DFT results

Task: estimate the HISS result for Fe on Ga's site with added H near the interface of SiO2 on the polar faces of GaN (at a depth of 3.2 Å in GaN, measured from interface 1 between its Ga face (0001) and SiO2) (remark: one site in one model; its depth differs with its charge; not checked against measurements).
Answer: E(+1/0) − EV, with EV of GaN 1.22 eV and E(0/-1) − EV, with EV of GaN 3.82 eV